First-principles data

Ti3AlCa4Si4O19F (space group No. 2) by r2SCAN => crystallographic density D_x 3.51 g/cc, decomposition energy (negative if stable) 3 meV/atom, crystal binding energy relative to isolated atoms 6.46 eV/atom
Mn2Ca2As2O (space group No. 12) by r2SCAN => crystallographic density D_x 4.48 g/cc, decomposition energy (negative if stable) 137 meV/atom, crystal binding energy relative to isolated atoms 4.18 eV/atom
Ni5GeSi (space group No. 185) by r2SCAN => crystallographic density D_x 8.39 g/cc, decomposition energy (negative if stable) 19 meV/atom, crystal binding energy relative to isolated atoms 4.88 eV/atom, N(E_F) 0.53 per eV per atom
CrB-type NbB (space group No. 63), treated as non-magnetic by r2SCAN => crystallographic density D_x 7.54 g/cc, crystal binding energy relative to isolated atoms 7.16 eV/atom, N(E_F) 0.233 per eV per atom; vs observed: NbB (Bf, orthorhombic, Cmcm): density 7.6 g/cm³
GaPdEr (space group No. 62) by r2SCAN => crystallographic density D_x 10.01 g/cc, decomposition energy (negative if stable) -40 meV/atom, N(E_F) 0.52 per eV per atom
zircon (ZrSiO4) by r2SCAN => crystallographic density D_x 4.63 g/cc, decomposition energy (negative if stable) -41 meV/atom, crystal binding energy relative to isolated atoms 7.02 eV/atom; vs observed: density 4.6 g/cm³ (zircon, natural zircon sand grains)
Ni5La9O19 (space group No. 123) by r2SCAN => crystallographic density D_x 7.13 g/cc, decomposition energy (negative if stable) 10 meV/atom, crystal binding energy relative to isolated atoms 6.30 eV/atom, N(E_F) 0.07 per eV per atom
Cs2GeTe4 (space group No. 62) by r2SCAN => crystallographic density D_x 4.84 g/cc, decomposition energy (negative if stable) 8 meV/atom, crystal binding energy relative to isolated atoms 2.77 eV/atom; vs observed: Cs2GeTe4 (orthorhombic): density 5.06 g/cm³ (single crystal, X-ray density from lattice parameters)